DFT results

orthorhombic Ga2SiO5 (Cmcm) was studied in r2SCAN, where its m_h* (harmonic average over directions) equals 1.495 m0 and its 50th-percentile optical transition energy equals 12.02 eV.

Within r2SCAN, SrMnSb (P4/nmm) (at 4.5 GPa) is found to have an elastic stiffness constant C13 of 39.36 GPa, an elastic stiffness constant C33 of 110.2 GPa, an elastic stiffness constant C44 of 26.26 GPa, a largest atomic spin magnetic moment of 4.101 μ_B, a Poisson's ratio (Voigt–Reuss–Hill average) of 0.274 and an aggregate compressional wave velocity V_P of 4.345 km/s.

monoclinic Pb3As2O8 (C2/m) (in the Pb3P2O8 lattice) was studied in r2SCAN+rVV10, where its calculated minimum direct energy gap equals 3.841 eV.

Pb2ZrSnO6 (Pm) (+0.75% biaxial strain in the (001) plane) was studied in HSE06@PBE, where its calculated bandgap energy equals 3.64 eV.

Within PBEsol+D3(BJ), ZnTe is found to have a m_h* (harmonic average over directions) of 0.191 m0. Measurements on it find a hole mass of 0.6 m_e (zinc blende, single value).

Within HSE06, Au3Ag4In2 (C2/m) is found to have a calculated bandgap energy of 0.00 eV.

PbGe3C2 (P3m1) was studied in PET-OMat-S (machine-learned potential), where its G_Hill equals 44.21 GPa, its aggregate Young's modulus Y (VRH) equals 110.8 GPa, its elastic stiffness constant C11 equals 129.6 GPa, its elastic stiffness constant C12 equals 49.38 GPa, its elastic stiffness constant C13 equals 36.93 GPa and its elastic stiffness constant C33 equals 168.7 GPa.

Within r2SCAN+rVV10, PtSi2O4 (P21/c) is found to have a mean atomic volume of 10.5 Å^3/atom.

Within PET-OMat-S (machine-learned potential), monoclinic CoPdNi4 (C2/m) (+1.5% strain applied along the [100] axis) is found to have a mean atomic volume of 11.7 Å^3/atom.

Within PBEsol, monoclinic ScSbRu2O6 (C2/m) is found to have an E_form of -1.23 eV/atom.

Within r2SCAN, Sn2GeTeSe3 (P1) (P1 order with 46% unlike pairs) is found to have a mean atomic volume of 27.9 Å^3/atom.

Within PBEsol, trigonal Nb2W3Mo4 (P-3m1) is found to have a mean atomic volume of 15.9 Å^3/atom.